Simulation summary

With transition-state theory on r²SCAN+rVV10 (no better than guessing on published processes), we obtain for the initial uptake of tricarbonyl(trimethylenemethane)ruthenium after the inhibitor acetylacetone (enol) (100 Pa; a layer with a one-molecule gap in each cell wherever it stays) on bare Ru(0001) compared with AlN(0001) (0.75 ML NH2 and 0.25 ML NH3 on the top-layer Al sites) (at 10 Pa precursor) (remark: this method missed its lab check on sticking probabilities; first steps on ideal surfaces, not a film's selectivity; this approach missed its lab check on selectivity; uptake on AlN may be too low; uptake on Ru(0001) is rough) a log10 of the uptake rate ratio of Ru(0001) to AlN at 150 °C of 19.8, a log10 of the uptake rate ratio of Ru(0001) to AlN at 250 °C of 16.7 and a log10 of the uptake rate ratio of Ru(0001) to AlN at 350 °C of 14.5.